Simulation summary

InGaZnO4 (amorphous, quench rate = 270 K/ps), Ga atom (neighbours O at 1.82, 1.85, 1.86 and 1.91 Å; nearest metal In at 3.04 Å; 2.4 Å from the defect) at interstitial H (charge 0; as H on metal; nearest metals Zn at 1.7 Å, Ga at 2.4 Å, Zn at 2.5 Å, Ga at 2.8 Å and In at 3.0 Å)
functional: LAK on r2SCAN geometries
remark: a learned potential made the glass; the structure isn't a minimum in HSE06; this form is never the stable one in HSE06
s-like net spin within the atom's PAW radius: -0.003 electrons
p-projected spin density integrated over the atomic PAW sphere: -0.003 electrons
d-projected spin population within the atomic PAW sphere: 0.002 electrons